DFT results

At the DFT (PBEsol) level, perovskite CaTiO3:Sr,Zr (1 Sr_Ca + 1 Zr_Ti per 8 f.u.) (space group P1, single quasi-random configuration, relaxed stress-free cell, referred to pseudocubic axes a ≤ b ≤ c) (remark: not checked against measurements; the perovskite cell's tilts and polarity may come from its cation order) shows a ⟨B–X–B⟩ angle (B = octahedral cation, X = bridging anion) of 153.8 degrees and a maximum lattice angle deviation from 90° of 1.0 degrees.